Computed values

r2SCAN+rVV10 run on P on N's site beside a vacancy of N in free-standing monolayer h-BN (remark: the conduction band edge is a weakly bound state; such values missed their lab check) finished: donor ionization energy (1+/0) = 4.04 eV, (0/1-) charge transition level below the CBM = 1.72 eV